Simulation summary

## Cu2HfS3 (P21/m)
HSE12s+SOC results
computed minimum direct band gap: 1.670 eV

## Ti2Al5 (C2/m)
r2SCAN results
average DOS within approximately ±0.2 eV of the Fermi level: 0.544 states/eV per atom

## RbKNaSb (F-43m), Bi_Sb, 1 out of 8
LDA results
computed largest energy gap near the Fermi level: 0.471 eV
computed energy separation between the highest filled and lowest empty states: 0.471 eV

## La4Ge3 (I-43d), Si_Ge, 1 out of 12
SCAN results
average DOS within approximately ±0.4 eV of the Fermi level: 0.419 states/eV per atom